## Sb2(AsO4)(PO4) in P21/m
r2SCAN meta-GGA results
mean mass of the heavier carrier: 1.26 mₑ
ratio of the heavier carrier's mean mass to the lighter one's: 1.17

## CsGeI2Br in Pm
r2SCAN+rVV10 results
mean mass of the heavier carrier: 0.17 mₑ

## RbICl2 in Pa-3
r2SCAN+rVV10 results
mean mass of the heavier carrier: 4.78 mₑ
ratio of the heavier carrier's mean mass to the lighter one's: 1.20

## Na2ZrO3 in C2/c
r2SCAN+rVV10 results
mean mass of the heavier carrier: 4.38 mₑ
ratio of the heavier carrier's mean mass to the lighter one's: 3.11

## SrPb2O3 in P213
r2SCAN meta-GGA results
mean mass of the heavier carrier: 0.61 mₑ

## BaGa4As4O13 in I-4
r2SCAN meta-GGA results
mean mass of the heavier carrier: 7.33 mₑ
ratio of the heavier carrier's mean mass to the lighter one's: 6.02

## HfOS in P4/nmm
r2SCAN+rVV10 results
mean mass of the heavier carrier: 0.65 mₑ

## Cs2O2 in Immm
r2SCAN+rVV10 results
mean mass of the heavier carrier: 1.71 mₑ
ratio of the heavier carrier's mean mass to the lighter one's: 2.86

## BaSnS2 in P21/c
r2SCAN+rVV10 results
mean mass of the heavier carrier: 0.92 mₑ

## TlTaS3 in Pnma
r2SCAN+rVV10 results
mean mass of the heavier carrier: 1.13 mₑ

## CsGeIBr2 in Amm2
r2SCAN+rVV10 results
mean mass of the heavier carrier: 0.14 mₑ

## Tl2CdHfSe4 in C2/c
r2SCAN+rVV10 results
mean mass of the heavier carrier: 0.49 mₑ

## double perovskite Sr2AlTaO6
r2SCAN+rVV10 results
mean mass of the heavier carrier: 1.78 mₑ
ratio of the heavier carrier's mean mass to the lighter one's: 1.81

## NbS2Cl2 in C2/m
r2SCAN meta-GGA results
mean mass of the heavier carrier: 3.12 mₑ

## Hg3In2Se6 in R3
r2SCAN+rVV10 results
mean mass of the heavier carrier: 1.19 mₑ

## LiCaAs in Pnma
r2SCAN meta-GGA results
mean mass of the heavier carrier: 0.63 mₑ

## Tl2WO4 in P-3m1
r2SCAN+rVV10 results
mean mass of the heavier carrier: 2.26 mₑ